DFT results

1. monoclinic RbNa2Ce3S6 (C2/m, #12): PBEsol+SOC maximum local spin moment 0.866 Bohr magnetons, maximum magnitude of the site-projected orbital moment 0.686 Bohr magnetons, alloy formation enthalpy from the R-3m parent compounds RbCeS2 and NaCeS2 29.26 meV per atom
2. tetragonal SrPdZnAl2 (I4mm, #107): DFT-HSE06 (remark: without LO-TO splitting) highest-frequency Γ mode without LO–TO splitting 267 cm^-1
3. tetragonal ScGe2TaO8 (I-4m2, #119): DFT-PBEsol low-frequency dielectric constant 16.7
4. triclinic ScBr2Cl (P1, #1): rVV10 E_form -2.13 eV atom⁻¹
5. tetragonal B3N2As (I-4m2, #119), 5 GPa: DFT-r2SCAN volume 8.0 Å³/atom
6. orthorhombic Zr2HgN (Cmcm, #63): PET-OMat-S (machine-learned potential) isotropic shear modulus μ (Hill approximation) 64.16 GPa, VRH-averaged elastic modulus E 165.7 GPa, Poisson's ratio (Voigt–Reuss–Hill average) 0.291, polycrystalline longitudinal elastic wave velocity vl 4.751 km s⁻¹, shear sound speed (polycrystalline) 2.578 km s⁻¹, Debye temperature from elastic wave velocities 332.6 K
7. Lu4C2SSe (P-6m2): PET-OMAD-S (machine-learned potential) bulk modulus B 100 GPa
8. orthorhombic RuGa2 (Fddd, #70), (100)-plane biaxial strain: -2%: DFT-r2SCAN ΔE vs. the undeformed cell 13.96 meV per atom, average in-plane stress (tensile positive) -8.266 GPa